At the r²SCAN+rVV10 level, a t-Hf₀.₅Zr₀.₅O₂ (001) slab in vacuum (P42/nmc, 6 cation layers) (Miller indices referred to a 3.6 × 3.6 × 5.2 Å cell, alternating Hf and Zr planes, 2 H₂O adsorbed per 26 Å² cell on each surface) (remark: not checked against measurements) shows a parent-crystal ΔE vs. bulk monoclinic (P21/c) of 94.5 meV per cation.